DFT results

SiH2Cl2 adsorbed on bare Ta(110), coverage 0.81 per nm², reacted: split into SiH (on Ta), H (on Ta) and 2 × Cl (on Ta), 1 Si-H and 2 Si-Cl bonds opened; rev-vdW-DF2; min. d(Si–Ta), adsorbate Si to surface Ta 2.52 Å
4H-SiC(0001), with one OH on each top Si atom, ordered monolayer of the silanetriol C18H40O3Si (O-H* + R-Si(OH)3 → O-Si(OH)2R* + H2O, R = octadecyl), Γ = 4.07 molecules nm⁻², 1/cell; rev-vdW-DF2 (remark: this kind of calculation missed its lab check; on the hexagonally stacked one of this polytype's two terraces; the silanes aren't cross-linked); adlayer thickness from the outermost atom of the uncoated surface to that of the adsorbates, disregarding hydrogen 18.5 Å
gas-phase ion-pair formation e⁻ + Ge(OEt)4 → Ge(OEt)3⁻ + OEt⁺ (rearranged) + e⁻; PBE0-D3(BJ)//ωB97X-D3(BJ) (remark: not checked against measurements); thermochemical threshold Eth(0 K) 7.56 eV
InGaZnO4 in the amorphous phase, In atom (bonded to 5 O; 3.68 Å from the defect) at interstitial H (charge +1; as a hydroxyl; nearest metals Ga at 2.3 Å, Zn at 2.5 Å, Zn at 2.5 Å, In at 2.6 Å and Zn at 2.7 Å); HSE06 on r2SCAN geometries (remark: such values missed their lab check, which had only other elements; a learned potential made the glass); ¹¹⁵In NQCC (C_Q) 263 MHz
amorphous 2:2:1 indium-gallium-zinc oxide, Zn atom (with a share of the trapped electrons; neighbours O at 1.98, 1.98 and 2.01 Å; nearest metal In at 2.62 Å; 5.42 Å from the defect) at interstitial H (charge -1; as a hydroxyl; nearest metals In at 2.6 Å, In at 2.8 Å, In at 2.9 Å, Ga at 3.0 Å and In at 3.1 Å); HSE06 ΔSCF on r2SCAN geometries (remark: not checked against measurements; a learned potential made the glass; the structure isn't a minimum in HSE06; metals trap two of the electrons, and in HSE06 such forms are almost never as stable as charge +1; includes a lasting rearrangement of the glass; without the cell's charged background, about 0.2 eV higher per unit of positive charge); Zn 2p core-level shift (CLS) from the mean Zn binding energy in the pristine film -0.14 eV
Ru(CH3NC(CH3)NCH2)(Me-amd)(CO)2 adsorbed on Ru(10-11), Me-amd: N,N'-dimethylacetamidinate; optB88-vdW//rev-vdW-DF2 (remark: the same calculation in rev-vdW-DF2 missed its lab check); formation energy referenced to solid Ru and gas-phase CH4, NH3, H2O and H2 7.66 eV
atomic O adsorbed on TiN(111), with a full layer of O in the places of the next N, at an adsorbate coverage of 1.08 per square nanometre; r2SCAN+rVV10 (remark: an idealized termination; a bond of the surface opens); distortion energy of the surface on adsorption 2.36 eV; adsorbate-surface interaction energy E_int at the adsorbed geometry -7.76 eV; adsorption energy contribution from nonlocal vdW correlation 0.06 eV; ΔZPE_ads 0.08 eV; highest harmonic wavenumber of the adsorbate 1059 cm⁻¹
hydrogenated amorphous silicon nitride (SiN:H) with 20% H (modelled as Si44N62H26), reaction Si-H + H2O → Si-OH + H2 of one molecule with one Si-H bond, mean over 3 typical bonds; rev-vdW-DF2 on r2SCAN+rVV10 geometries (remark: barely checked against measurements; the glass is a bond-switching model; probably about 0.2 eV too low, to judge by coupled cluster on molecules); E(TS) − E(free molecule) − E(empty glass) 1.54 eV; activation energy relative to the molecule's lowest-energy state next to the bond 2.18 eV
CaSnO3 perovskite, space group 62 (Pnma), zero applied stress, pseudo-cubic basis with c ≥ b ≥ a; r2SCAN+rVV10 (remark: not checked against measurements); average cation–anion–cation bond angle between linked octahedra 146.2 °; maximum lattice angle deviation from 90° 1.8 °
(0001) facet of LaF3, top La atom (originally bonded to 9 F) carrying 1 CH3CN, 1.33 nm² slab cell; r2SCAN+rVV10; Bader net atomic charge (NAC) of La 2.40 e; total ligand charge by Bader partitioning 0.04 e; displacement of the La atom away from the surface 0.10 Å; shortest bond length between the La atom and the surface 2.40 Å; residual coordination number of the La atom to the surface 9
clean 2×1 two-atomic-layer Ge film on Si(001), reaction SiH2Cl2(g) → SiHCl2* + H* (dissociative adsorption) at the two atoms of one dimer (bare Ge and bare Ge), in-plane supercell area 2.36 nm²; r2SCAN+rVV10; d_Si-Ge (new bond, final state) 2.36 Å; d_H-Ge (new bond, final state) 1.54 Å
a-HfO2 functionalized with OH at 6.7 groups/nm², N atom (bonded to H and 2 C; donating an H bond to O) of intact adsorbed imidazole, surface concentration Γ = 0.84 nm⁻²; HSE06 ΔSCF on r2SCAN+rVV10 geometries (remark: its lab check passed, but had no case like this; one small patch, and a learned potential made the glass); N 1s binding energy (referenced to the vacuum level of the adsorbate-free surface, calibrated to one measured line) 405.93 eV
amorphous 4:1:1 indium-gallium-zinc oxide, In atom (bonded to 5 O; to 6 O without the defect; 2.60 Å from the defect) at an O vacancy (charge +2; the missing O was bonded to 3 In and 1 Ga; nearest metals Ga at 2.1 Å, In at 2.5 Å, In at 2.5 Å, In at 2.6 Å and Zn at 2.8 Å); HSE06 on r2SCAN geometries (remark: such values missed their lab check, which had only other elements; a learned potential made the glass); ¹¹⁵In NQCC (C_Q) -263 MHz
amorphous indium gallium oxide with an atomic In:Ga ratio of 1:5, O atom (bonded to 3 Ga at 1.83 to 1.93 Å), defect-free, melt-quenched sample 2; LAK on r2SCAN geometries (remark: such values missed their lab check; a learned potential made the glass); nuclear quadrupole coupling constant C_Q of ¹⁷O 4.77 MHz
amorphous SiO2 with 4.1 OH per 100 Å² of surface, reaction Si(nBu)(OH)3 → C4H11O3Si* + H* (by O-H scission, opening one of the surface's Si-O bonds; Si(nBu)(OH)3 = butyltrihydroxysilane), 1.45 nm² periodic slab, gas held at 10 Pa; transition-state theory on ωB97M-V//r2SCAN+rVV10 (remark: r2SCAN+rVV10 missed its lab check on sticking probabilities; one patch of a glass that a learned potential made; the slab has a lower form); Arrhenius activation energy of the reaction from the adsorbed state at 250 °C 0.89 eV; log k (base 10, k in s⁻¹) for the surface reaction from the adsorbed state at 250 °C 4.8; log10 of the back-reaction rate constant in s⁻¹ at 250 °C 0.8; log10(forward TOF / s⁻¹) at 250 °C, without the back reaction 1.1
the gas-phase ion-pair formation e⁻ + Al(SH)3 → Al(SH)2⁺ + SH⁻ + e⁻; CCSD(T)//ωB97X-D3(BJ) (remark: not checked against measurements); thermochemical threshold Eth(0 K) 8.89 eV
reaction Pt(CH3)3(Cp)* → Pt(CH3)3* + (Cp)* on Si-terminated PtSi(011) (axes b < a < c); optB88-vdW//rev-vdW-DF2 (remark: this method puts whole depositions too far uphill); reaction energy for separately adsorbed reactants and products -1.86 eV
RuAl (space group Pm-3m), Mg on Al's site at the antiphase boundary on (112), fault vector 1/2[11-1], slid laterally off the ideal configuration; RPBE on r2SCAN geometries (remark: not checked against measurements); E_seg at the site nearest the fault plane, negative for binding -0.456 eV
the gas-phase silylation AlF3 + SiH2Cl2 → Al(SiHCl2)F2 + HF; transition-state theory with Eckart tunneling on PW6B95-D3(BJ)//ωB97X-D3(BJ) (remark: not checked against measurements); log₁₀ of the rate coefficient in cm³ molecule⁻¹ s⁻¹ at 100 °C in the high-pressure limit -36.4; log₁₀ of the rate coefficient in cm³ molecule⁻¹ s⁻¹ at 200 °C in the high-pressure limit -31.6; log₁₀ of the rate coefficient in cm³ molecule⁻¹ s⁻¹ at 300 °C in the high-pressure limit -28.4; log₁₀ of the rate coefficient in cm³ molecule⁻¹ s⁻¹ at 400 °C in the high-pressure limit -26.1
the gas-phase dissociative electron attachment e⁻ + NbO → Nb⁻ + O; B2GP-PLYP-D3(BJ)//ωB97X-D3(BJ) (remark: not checked against measurements; an atom's spin-orbit lowering may be too small); thermochemical threshold Eth(0 K) 7.12 eV
zinc-blende GaSb (space group F-43m), B on Ga's site, with the pure elements as reservoirs; r2SCAN+rVV10 with HSE06 band edges (remark: an unsure finite-size correction; not checked against measurements); formation energy for EF in the middle of the band gap 1.82 eV; thermodynamically stable charge state at EF = E_VBM + Eg/2 0.00 e
*CH3NH2 → *CH3 + *NH2 on the Si-terminated (111) facet of CoSi2; harmonic transition-state theory on optB88-vdW//rev-vdW-DF2 (remark: the same calculation in rev-vdW-DF2 missed its lab check on barriers); log10 of the forward rate constant in s⁻¹ at 200 °C -4.0; log10 of the forward rate constant in s⁻¹ at 300 °C -0.8; log10 of the forward rate constant in s⁻¹ at 400 °C 1.5; log10 kb (s⁻¹ per site, unit coverages) at 300 °C -6.7; log10 of the fraction of gas-phase collisions with the surface that lead to reaction at 300 °C -8.0
AlCl3 adsorbed on bare β-Si3N4(0001), coverage 0.67 per nm², intact; RPBE-D3//r2SCAN+rVV10 (remark: not checked against measurements; counts from the monomer, though the vapour can be largely dimers; the surface is metastable, as it has a lower form; at best metastable, as a reacted form is lower in r2SCAN+rVV10); adsorption energy, defined as E(adsorbate/surface) − E(surface) − E(free adsorbate) -3.63 eV
sapphire (Al2O3), vacancy on the oxygen sublattice complexed with nitrogen incorporated on the oxygen sublattice, global-minimum configuration found for each charge state; DFT-HSE06 (remark: not checked against measurements); trap level Et − Ev (0/-1) 4.64 eV; d(ET − EV)/dp, 0/-1 level -5 meV/GPa; pressure derivative of the (0/-1) level depth below the conduction-band minimum 57 meV/GPa